- Mg5HfAu6 (C2/m), (100) surface, 7.0 Å film: SG4 work function 4.0 eV
- LaIrGe<sub>2</sub>Si(100) surface (I4mm), d<sub>slab</sub> = 8.8 Å: vdW-DF2 work function 4.1 eV
- Mg<sub>3</sub>Y<sub>3</sub>CuZn<sub>2</sub>(10-10) surface (P-62m), d<sub>slab</sub> = 19.2 Å: GGA-PBEsol work function 3.2 eV
- Ta<sub>4</sub>Nb<sub>5</sub>(100) surface (I4/mmm), d<sub>slab</sub> = 4.9 Å: GGA-PBEsol work function 3.8 eV
- Co2Ni2Cu, (10-10) film, about 8 Å thick (on the ordered crystal's own axes), with Pt for the outermost Ni: GGA-PBEsol work function 4.8 eV
- Au<sub>2</sub>AgZn<sub>4</sub>(10-11) surface (R-3m), d<sub>slab</sub> = 3.7 Å: HSE06 hybrid DFT work function 3.7 eV
- SrAgCu<sub>2</sub>(11-20) surface (R3m), d<sub>slab</sub> = 4.3 Å: r2SCAN meta-GGA work function 3.7 eV
- PtAu8Ag6 (R-3), (0001) surface, 11.6 Å film: r2SCAN+SOC work function 5.0 eV
- V<sub>9</sub>Cu(010) surface (Cmmm), d<sub>slab</sub> = 4.0 Å: r2SCAN+rVV10 work function 4.5 eV
- BaSr<sub>2</sub>RhO<sub>5</sub>(010) surface (Immm), d<sub>slab</sub> = 11.9 Å: HSE06 hybrid DFT (remark: doubtful) work function 4.3 eV
- Y<sub>3</sub>PtPd<sub>2</sub>In<sub>3</sub>(10-10) surface (P-62m), d<sub>slab</sub> = 13.1 Å: r2SCAN meta-GGA work function 3.4 eV
- La3GeS2 (Immm), (010) surface, 8.9 Å film: r2SCAN+rVV10 work function 2.8 eV